Calculations on MnCd4S5 [P3m1] with PBEsol yield a net spin moment of 0.5 μ_B/atom.
Calculations on GaScAl2O6 [I-42m] with PBEsol yield an electron band mass of 0.68 m_0.